[transition-state theory on ωB97M-V//r2SCAN+rVV10] amorphous SiO2 with 4.1×10¹⁴ OH/cm², reaction O-H* + Ru(EtCp)(NC4H4) → O-Ru(EtCp)* + pyrrole (Ru(EtCp)(NC4H4) = (ethylcyclopentadienyl)(pyrrolyl)ruthenium) at a full inhibitor layer of (dimethylamino)trimethylsilane (bound by SiMe3(NMe2) + H* → SiC3H9* + C2H7N; 2.8 per nm²), surface cell area 1.45 nm², p = 10 Pa (remark: not checked against measurements; one patch of a glass that a learned potential made; the slab has a lower form; with estimated vibrations): Arrhenius activation energy E_a with the adsorbed state as initial state, T = 250 °C = 0.67 eV, log10 of the surface reaction rate constant relative to the adsorbed state, k in s⁻¹, T = 250 °C = 5.6, log10 of the reaction probability at 250 °C = -9.6
[transition-state theory on ωB97M-V//r2SCAN+rVV10] amorphous HfO2 with 6.7 OH per nm², reaction HfCl4 → HfCl3* + Cl* at a full inhibitor layer of benzotriazole (bound by benzotriazole + OH* → C6H4N3* + H2O; 4.2 per nm²), less one molecule per cell,, 1.19 nm² cell, gas at 10 Pa (remark: not checked against measurements; from a constrained structure, not a true saddle; one patch of a glass that a learned potential made; other bonds change too; the product can fall back, so it assumes a further step that takes 1 s; the top may be a constrained point on the way into the layer; with estimated vibrations): lg(r_net / s⁻¹) per site, competing pathways excluded, T = 150 °C = 3.0, lg(r_net / s⁻¹) per site, competing pathways excluded, T = 250 °C = 1.1, lg(r_net / s⁻¹) per site, competing pathways excluded, T = 350 °C = -1.2
[optB88-vdW//r2SCAN+rVV10] clean W(110) surface, reaction C4H9S* → C4H9* + S* at a full inhibitor layer of butanethiol (bound by BuSH → C4H9S* + ½ H2; 6.1 per nm²), simulation cell cross-section 1.48 nm² (remark: r2SCAN+rVV10 missed its lab check on layers' densities and losses): ΔE‡ = 0.48 eV
[r2SCAN+rVV10] bare TiN(100), reaction C2F3O2* + H2 → CF3COOH + H* at a full inhibitor layer of CF3COOH (bound by CF3COOH → C2O2F3* + ½ H2; 5.6 per nm²), 1.78 nm² cell (remark: this method missed its lab check on layers' densities and losses): reaction energy before product desorption, relative to the separated reactants = 1.51 eV, overall energy change of reaction from isolated reactants to isolated products = 3.02 eV, product desorption energy = 1.51 eV
[transition-state theory on rev-vdW-DF2//r2SCAN+rVV10] clean Cu(110) surface, reaction Ru(EtCp)2 → C14H17Ru* + H* (by C-H scission; Ru(EtCp)2 = bis(ethylcyclopentadienyl)ruthenium), surface cell area 1.08 nm², p = 10 Pa (remark: this method missed its lab check on sticking probabilities): log10 k_r (reverse reaction, k_r in s⁻¹) at 250 °C = 4.3, log10 of the reaction probability at 250 °C = -4.2
[rev-vdW-DF2//r2SCAN+rVV10] clean Ru(0001) surface, bis(ethylcyclopentadienyl)ruthenium adsorbed on a full inhibitor layer of 1,3-diisopropylimidazol-2-ylidene (bound by IiPr → C9H15N2* + ½ H2; 1.9 per nm²), less one molecule per cell,, simulation cell cross-section 1.57 nm² (remark: not checked against measurements): E_ads of the molecule (negative = bound) = -0.45 eV
[r2SCAN+rVV10] amorphous Al2O3 with 7.2×10¹⁴ OH/cm², reaction O-H* + MoO2Cl2 → O-MoO2Cl* + HCl at a full inhibitor layer of trimethoxy(phenyl)silane (bound by SiPh(OMe)3 + H* → SiC8H11O2* + CH4O; 1.8 per nm²), less one molecule per cell,, simulation cell cross-section 1.11 nm² (remark: one patch of a glass that a learned potential made; the slab has a lower form): transition-state Bader charge of the reacting O atom = -1.31 e, transition-state Bader charge of the reacting H atom = 0.52 e, transition-state Bader charge of the reacting Mo atom = 2.58 e, transition-state Bader charge of the reacting Cl atom = -0.61 e